Simulation summary

the transition state of the gas-phase reaction HfCpCl3 + Si(OCH3)(OSiH3)3 → Hf(CH3O)Cl3 + Si(OSiH3)3(cyclo[CHCHCHCHCH]), singlet path; second reactant: a molecular model of a methoxy group; surface modeled: silica; ωB97X-D3(BJ) (remark: another of the model's groups binds in the highest saddle, which may lie too low); MBO(Hf–C) for the breaking bond: 0.80; forming-bond Hf-O Mayer BO: 0.49
HfO2/SiO2 on a Si(110) substrate, Si dangling bond (backed by three Si, a centre of the Pb family) with added F near the interface, 0.6 Å inside the Si from interface 4, where its bottom (110) surface meets SiO2; HSE06 (remark: one site in one model; the site was built around H, so may be tight; a lower structure may be missing; not checked against measurements); passivation energy E_pass vs. molecular F2 (E_F = E_v + E_g/2 of Si, exothermic if negative): -4.85 eV; ΔE_pass (from HF, 1/2 H2 released, E_F at Si midgap, negative if exothermic): -1.95 eV